First-principles data

densified amorphous SiO2, one H2 molecule, at one cell's lowest site, centred 3 Å from the nearest atom of the undisturbed glass, closest contact H to O 2.84 Å, at rest by r²SCAN+rVV10 (remark: the glass is a bond-switching model) => net Bader charge on the molecule 0.01 e, internuclear distance of the molecule's bond 0.746 angstrom, maximum displacement d<sub>max</sub> of any glass atom 0.02 angstrom, strain energy E<sub>strain</sub> of the host glass 0.00 eV